First-principles data

We ran HSE06 on Sb substituting for Zn in AgZnBi in C2/m (1 in 8) and found that its density of states within about 0.4 eV of the Fermi level is 0.234 states/eV per atom.

When the point defect Zn_Al in AuAl in Pnma, orthorhombic (6.25% Zn) is calculated with PBEsol, the density of states within about 0.4 eV of the Fermi level is 0.236 states/eV per atom.

When the point defect N_C (next to 1 C) in yttrium dicarbide in C2/m, monoclinic (1 in 16) is calculated with rVV10, the density of states within about 0.4 eV of the Fermi level is 0.149 states/eV per atom.

When Mg2HfPb in P4/mmm is calculated with rMGGAC, the density of states within about 0.4 eV of the Fermi level is 0.429 states/eV per atom.

We ran HSE06 on Zr3Co3Zn2Hg in Amm2, orthorhombic (remark: doubtful: the cell isn't fully relaxed) and found that its density of states within about 0.4 eV of the Fermi level is 0.448 states/eV per atom, its spin polarisation near the Fermi level is 16.07 %, its largest spin moment on one atom is 1.956 μB and its energy of mixing from ZrCoZn and ZrCoHg in the P-62m structure is -151.8 meV/atom.

We ran PBEsol on FeCo4Pd5 in Pmmm, orthorhombic and found that its density of states within about 0.4 eV of the Fermi level is 1.138 states/eV per atom, its spin polarisation near the Fermi level is -70.93 % and its largest spin moment on one atom is 2.936 μB.

We ran r2SCAN on Ir2ZnGa in P4/mmm, tetragonal and found that its density of states within about 0.4 eV of the Fermi level is 0.258 states/eV per atom.

We ran PBEsol on BaNi3P2 in C2/m, monoclinic and found that its density of states within about 0.4 eV of the Fermi level is 0.660 states/eV per atom, its shear modulus (Hill average) is 47.34 GPa, its Young's modulus (Hill average) is 121.4 GPa, its Poisson's ratio (Hill average) is 0.282, its longitudinal speed of sound in a polycrystal is 4.890 km/s and its transverse speed of sound in a polycrystal is 2.695 km/s.

We ran OFR2 on the neutral point defect Te_Pd in NiAs-type palladium monotelluride (32-atom cell) and found that its density of states within about 0.4 eV of the Fermi level is 0.535 states/eV per atom.

We ran r2SCAN on NiO in Fm-3m (remark: not the ground state) and found that its density of states within about 0.4 eV of the Fermi level is 0.021 states/eV per atom and its largest spin moment on one atom is 1.694 μB. As measured, NiO (Fm-3m) has an ordered moment of 2 μB (rock salt, for Ni).

We ran HSE06+D3(BJ) on the point defect Al_W (next to 3 S and 3 Te) in ordered TaWS3.5Te0.5 in P3m1, trigonal (1 in 8) (remark: doubtful: the cells may differ in a second way, such as a distortion that only some of them made, so their differences needn't come from the stated change) and found that its density of states within about 0.4 eV of the Fermi level is 0.322 states/eV per atom.

We ran PBEsol on the point defect Ge_In in Y4InSnC2 in P-6m2, hexagonal (1 in 4) and found that its density of states within about 0.4 eV of the Fermi level is 0.517 states/eV per atom.

When the point defect Ni_Co in L21 MnCo2Al (25% Ni) is calculated with LDA, the density of states within about 0.4 eV of the Fermi level is 0.617 states/eV per atom, the spin polarisation near the Fermi level is 34.39 %, the net spin moment of the cell is 8.689 μB and the largest spin moment on one atom is 2.740 μB.

We ran r2SCAN on Y5SbSe4 in C2/m and found that its density of states within about 0.4 eV of the Fermi level is 0.473 states/eV per atom.

We ran vdW-DF3-opt2 on ScIrAu2 in P4/mmm, tetragonal and found that its density of states within about 0.4 eV of the Fermi level is 0.191 states/eV per atom.

When Au4Cu4Ge in I4/mmm, tetragonal is calculated with r²SCAN+rVV10+SOC, the density of states within about 0.4 eV of the Fermi level is 0.300 states/eV per atom.

We ran vdW-DF3-opt1 on the point defect Cl_Te in Cu2ZnAlTe4 in I-42m, tetragonal (1 in 16) and found that its density of states within about 0.4 eV of the Fermi level is 0.390 states/eV per atom.

We ran optPBE-vdW on the point defect Zn_Co in Y5Co2Pt in Fmmm, orthorhombic (1 in 8) and found that its density of states within about 0.4 eV of the Fermi level is 1.016 states/eV per atom.

When Sr2MgCu3As4 in P-4m2, tetragonal is calculated with MS1, the density of states within about 0.4 eV of the Fermi level is 0.158 states/eV per atom.

We ran PBEsol on a neutral Pd vacancy (8-fold site) in Pd8AuSn6 in R-3 (30-atom cell) and found that its density of states within about 0.4 eV of the Fermi level is 0.405 states/eV per atom.

We ran HISS on a neutral Ru vacancy (next to 1 Ag, 7 Al, 2 Co and 4 Ru) in Ru3CoAgAl5 in Cm (30-atom cell) and found that its density of states within about 0.4 eV of the Fermi level is 0.225 states/eV per atom, its spin polarisation near the Fermi level is -4.90 %, its net spin moment of the cell is 9.012 μB and its largest spin moment on one atom is 2.531 μB.

We ran optB88-vdW on MnFe2Co3Ni6 in P2/m, monoclinic and found that its density of states within about 0.4 eV of the Fermi level is 1.062 states/eV per atom, its spin polarisation near the Fermi level is -9.16 % and its largest spin moment on one atom is 2.681 μB.

When CrWOs6 in P-3m1, trigonal is calculated with SG4, the density of states within about 0.4 eV of the Fermi level is 0.789 states/eV per atom.

When the point defect Mo_V in VRh3 in Pm-3m, cubic (1 in 8) is calculated with N12, the density of states within about 0.4 eV of the Fermi level is 0.846 states/eV per atom.